step in which adsorbed CH2C(CH)O and adsorbed O react to give adsorbed CH2C(C)O and adsorbed OH on Ru(10-11) by rev-vdW-DF2 (remark: not checked against measurements) => surface reaction energy ΔE, each adsorbate in its own cell 0.10 eV
CH2CH(C)O(a) → CH2CHO(a) + C(a) on the molybdenum (321) surface by optB88-vdW//rev-vdW-DF2 (remark: not checked against measurements) => surface reaction energy ΔE, each adsorbate in its own cell -0.13 eV